Calculated properties

Crystal; Symmetry; Case; Method; Mean isomer shift against CaSnO3 or SnO2 [mm/s]
trigonal Ni10SnP3; #164; recoil-free γ-ray resonance absorption by tin-119; r2SCAN; 1.44